Calculated properties

dissociation of adsorbed RuCl₂ into adsorbed RuCl and adsorbed Cl on the Ru/Si-terminated (110) surface of CsCl-type RuSi by RPBE//rev-vdW-DF2 (remark: this method puts whole depositions too far uphill) => ΔrE for separately adsorbed species 0.38 eV
HCO* decomposition into CH* and O* on iridium (111) precovered with 5.8 CH nm⁻², surface cell area 1.03 nm² by r2SCAN+rVV10//rev-vdW-DF2 (remark: not checked against measurements) => ΔrE for separately adsorbed species 0.25 eV